Simulation summary

Crystal, Space group, Case, Functional, Remark, Result
beta-Si3N4, "P6_3/m, No. 176", "substitutional Zn impurity at the Si site (Zn_{Si}), net spin 1 μB at charge +1 and 2 μB at charge 0", HISS, the spin is unsure; a lower electronic state was found; one vibration describes it poorly; from an extrapolated curve; such values missed their lab check, "electron–phonon coupling strength (Huang–Rhys factor) in charge state +1, from the geometry of charge state 0 19"
wurtzite AlN, -, "substitutional Ge impurity at the Al site (Ge_{Al}), net spin 1 μB at charge 0 and 0 μB at charge -1", DD-r²SCAN, one charge is never the lowest (negative U); one vibration describes it poorly; such values missed their lab check, "electron–phonon coupling strength (Huang–Rhys factor) in charge state 0, from the geometry of charge state -1 32; effective mode energy in charge state 0, one-dimensional 0/-1 configuration coordinate 41 meV; electron–phonon coupling strength (Huang–Rhys factor) in charge state -1, from the geometry of charge state 0 32; effective mode energy in charge state -1, one-dimensional 0/-1 configuration coordinate 56 meV; PL FWHM (0 K, hole capture, initial charge -1) 0.51 eV"
diamond cubic Si, Fd-3m, "interstitial Fe next to interstitial H, net spin 2 μB at charge +1 and 3 μB at charge 0, in a metastable form at charge 0", DD-r²SCAN, one vibration describes it poorly; from an extrapolated curve; such values missed their lab check, "electron–phonon coupling strength (Huang–Rhys factor) in charge state 0, from the geometry of charge state +1 12"
baddeleyite-type HfO2, -, "Au at an interstitial site (Au_{i}), net spin 1 μB at charge 0 and 0 μB at charge -1", r2SCAN, one charge is never the lowest (negative U); one vibration describes it poorly; such values missed their lab check, "electron–phonon coupling strength (Huang–Rhys factor) in charge state 0, from the geometry of charge state -1 63; effective mode energy in charge state 0, one-dimensional 0/-1 configuration coordinate 20 meV; electron–phonon coupling strength (Huang–Rhys factor) in charge state -1, from the geometry of charge state 0 48; effective mode energy in charge state -1, one-dimensional 0/-1 configuration coordinate 19 meV; emission FWHM at 0 K for electron capture in charge state 0 0.38 eV"